1. BaNbP2O8 (C2/m), S on the O site (SO) (site 2 of 3), 1 out of 24: HSE substitution energy E_sub 2.84 eV
2. cubic TiAl3, Sn on the Al site (SnAl), 1 out of 24: LDA (remark: doubtful: it includes the strain energy of another functional's geometry) substitution energy E_sub 1.13 eV
3. Heusler TiCu2Al, As on the Al site (AsAl), 1 out of 8: GGA-PBEsol substitution energy E_sub 1.41 eV
4. Ca6TaO8 (I4/mmm), N on the O site (NO) (6-fold site), 1 out of 16: HSE substitution energy E_sub 2.44 eV
5. SiO2 (C2/c), Nb substituting for Si (site 1 of 2), 1 in 18: PET-OMat-S (machine-learned potential) substitution energy E_sub 1.93 eV
6. MoCoGa (F-43m), vanadium on the Mo site, 1 out of 8: SCAN+rVV10 (remark: doubtful: it includes the strain energy of another functional's geometry) substitution energy E_sub -0.20 eV
7. ZrTiTe4 (P2/m), Bi on the Te site (BiTe) (next to 1 Ti and 2 Zr), 1 out of 16: MACE-MPA-0 (machine-learned potential) (remark: doubtful: it includes the strain energy of another functional's geometry) substitution energy E_sub 1.25 eV
8. perovskite LaScO3, S on the O site (SO) (4-fold site), 1 out of 24: HSE substitution energy E_sub 3.81 eV
9. Mg3ZnGe2O8 (R-3m), Sb on the Ge site (SbGe), 1 out of 4: GGA-PBEsol (remark: doubtful) substitution energy E_sub 2.37 eV
10. CdHg3ZnS5 (Cm), Ag on the Hg site (AgHg) (site 3 of 3), 1 out of 9: GGA-PBEsol substitution energy E_sub 0.73 eV
11. WCo3Ni4 (I4/mmm), Fe on the Co site (FeCo) (next to 4 Co and 8 Ni), 1 out of 12: GGA-PBEsol substitution energy E_sub -0.21 eV
12. Nb2Mn3Pt (P63/mmc), Pd substituting for Pt, 1 in 6: MACE-MPA-0 (machine-learned potential) substitution energy E_sub 0.87 eV
13. BiSb3Se6 (P21/m), Br substituting for Se (site 4 of 6), 1 in 24: LDA (remark: doubtful: it includes the strain energy of another functional's geometry) substitution energy E_sub -0.41 eV
14. NiAgCu2In8 (C222), Cd substituting for Cu (next to 8 In and 2 Ni), 1 in 6: BEEF-vdW (remark: doubtful: it includes the strain energy of another functional's geometry) substitution energy E_sub 0.46 eV
15. hexagonal LiO (P63/mmc), Rh substituting for Li (site 2 of 2), 1 in 16: SCAN+rVV10 (remark: doubtful: it includes the strain energy of another functional's geometry) substitution energy E_sub 2.48 eV
16. orthorhombic Ta3N5, Ru on the Ta site (RuTa) (site 2 of 2), 1 out of 18: r2SCAN+D3(BJ)-ATM (remark: doubtful: it includes the strain energy of another functional's geometry) substitution energy E_sub 6.05 eV
17. filled skutterudite BaPt4Ge12, Ag on the Pt site (AgPt), 1 out of 8: rev-vdW-DF2 substitution energy E_sub 1.61 eV
18. Cu2GeS3 (Imm2), Sn on the Ge site (SnGe), 1 out of 5: r2SCAN+SOC (remark: doubtful: it includes the strain energy of another functional's geometry) substitution energy E_sub -0.03 eV
19. beta-HgS, Au on the Hg site (AuHg), 1 out of 27: r²SCAN substitution energy E_sub 1.27 eV
20. Ba2CdPoO6 (Fm-3m), I on the Po site (IPo), 1 out of 4: GGA-PBEsol (remark: doubtful) substitution energy E_sub -0.19 eV
21. Al2O3 (Pbcn), P on the Al site (PAl), 1 out of 16: HSE substitution energy E_sub 6.45 eV
22. AlB2-type TiB2 (P6/mmm), P substituting for B, 1 in 16: LDA (remark: doubtful: it includes the strain energy of another functional's geometry) substitution energy E_sub 2.43 eV
23. ScPd5Te (P4/mmm), Br on the Te site (BrTe), 1 out of 4: HSE substitution energy E_sub 1.75 eV
24. WP2 (Cmc2_1), Co on the W site (CoW), 1 out of 12: HSE (remark: doubtful: it includes the strain energy of another functional's geometry) substitution energy E_sub 1.74 eV
25. PtPd2Te4Se2 (Cm), Cl on the Se site (ClSe) (next to 3 Pd), 1 out of 6: TM (remark: doubtful: it includes the strain energy of another functional's geometry) substitution energy E_sub -0.32 eV
26. HfTi3C2N2 (P4/mmm), Ru on the Ti site (RuTi) (next to 4 C and 2 N), 1 out of 12: SevenNet-l3i5 (machine-learned potential) substitution energy E_sub 4.00 eV
27. Pb3Cd3S4Se2 (Cm), Al on the Cd site (AlCd) (next to 4 S), 1 out of 9: HSE (remark: doubtful: it includes the strain energy of another functional's geometry) substitution energy E_sub -0.39 eV
28. AlGeP (P3m1), Sn substituting for Ge (next to 1 Al and 3 Ge), 1 in 8: HSE (remark: doubtful: it includes the strain energy of another functional's geometry) substitution energy E_sub 0.59 eV
29. ZrRhSn (P-62c), Ag on the Rh site (AgRh) (9-fold site), 1 out of 12: r²SCAN substitution energy E_sub 2.44 eV
30. zinc-blende MgSe, Ni on the Mg site (NiMg), 1 out of 27: rev-vdW-DF2 (remark: doubtful: it includes the strain energy of another functional's geometry) substitution energy E_sub 3.40 eV
31. keithconnite (Pd20Te7), N on the Te site (NTe) (12-fold site), 1 out of 7: r²SCAN (remark: doubtful) substitution energy E_sub 4.18 eV
32. CaPdIn (P31m), Li substituting for Pd (next to 3 Ca and 6 In), 1 in 9: PET-MAD-S 1.6 (machine-learned potential) substitution energy E_sub 1.18 eV